First-principles data

| Crystal | Symmetry | Case | Functional | Remark | Result |
|---|---|---|---|---|---|
| orthorhombic Si2Ge3C | Imm2 | P = 10 GPa | GFN1-xTB (tight binding) | - | density of states N(E) averaged over approximately E_F ± 0.2 eV 0.043 states/eV per atom |
| B2 NiMn | Pm-3m | - | HISS | - | density of states N(E) averaged over approximately E_F ± 0.2 eV 0.127 states/eV per atom; spin polarization P close to the Fermi level 100 %; largest single-site spin moment (m_max) 4.143 μ_B |
| B19 VPt | Pmma | - | DFT (PBEsol) | - | density of states N(E) averaged over approximately E_F ± 0.2 eV 0.944 states/eV per atom; mean carrier speed at the Fermi energy 3.319 10⁵ m/s |
| orthorhombic ReRh2 | Cmcm | ε_biax = -2% in the (010) plane | DFT (r2SCAN) | - | density of states N(E) averaged over approximately E_F ± 0.2 eV 0.579 states/eV per atom; strain energy 24.61 meV atom⁻¹; average of the two in-plane principal stresses (tension taken as positive) -14.71 GPa |
| monoclinic InSbTe4 | C2/m | - | DFT (r2SCAN) | - | density of states N(E) averaged over approximately E_F ± 0.2 eV 0.534 states/eV per atom |
| rhombohedral Na5Ge2 | R-3m | - | BEEF-vdW | - | density of states N(E) averaged over approximately E_F ± 0.2 eV 0.285 states/eV per atom |
| trigonal HfPt2Se4Te2 | P-3m1 | same cell size and shape as TiPt2Se4Te2 | DFT (PBEsol) | doubtful | density of states N(E) averaged over approximately E_F ± 0.2 eV 0.293 states/eV per atom |
| ZrNbSn2Sb2 | P4mm | on the lattice of ZrNbGe2Sb2 | rev-vdW-DF2 | - | density of states N(E) averaged over approximately E_F ± 0.2 eV 0.299 states/eV per atom |
| orthorhombic FeRuSi8 | Cmmm | - | BEEF-vdW | - | density of states N(E) averaged over approximately E_F ± 0.2 eV 0.365 states/eV per atom |
| hexagonal V3N | P6_322 | same cell size and shape as W3N | DFT (r2SCAN) | - | density of states N(E) averaged over approximately E_F ± 0.2 eV 0.999 states/eV per atom |
| trigonal Sn2ZrS4Te2 | P3m1 | - | optB88-vdW | - | density of states N(E) averaged over approximately E_F ± 0.2 eV 0.232 states/eV per atom |
| trigonal VMn3Sn2C2 | P3m1 | - | DFT-LDA | - | density of states N(E) averaged over approximately E_F ± 0.2 eV 0.702 states/eV per atom; spin polarization P close to the Fermi level -29.28 %; largest single-site spin moment (m_max) 2.077 μ_B |
| orthorhombic diyttrium carbide (Y2C) | Cmcm | - | r2SCAN+SOC | - | density of states N(E) averaged over approximately E_F ± 0.2 eV 0.734 states/eV per atom; E − E(R-3m) 87.42 meV atom⁻¹ |
| Nb4TaCN4 | P-6m2 | - | rev-vdW-DF2 | - | density of states N(E) averaged over approximately E_F ± 0.2 eV 0.323 states/eV per atom |
| Mg4PdAl | I422 | - | DFT (PBEsol) | - | density of states N(E) averaged over approximately E_F ± 0.2 eV 0.323 states/eV per atom; direction-averaged Drude plasma frequency 5.842 eV; intraband plasma frequency ω_p (E ∥ ab) 5.949 eV; ω_p ∥ c 5.623 eV; (ρλ)_avg over directions 13.49 10⁻¹⁶ Ω m²; ρλ perpendicular to the c-axis 12.98 10⁻¹⁶ Ω m² |
| CuGaZn | P4/nmm | on the lattice of CuGaAl | hybrid DFT (HSE06) | - | density of states N(E) averaged over approximately E_F ± 0.2 eV 0.277 states/eV per atom |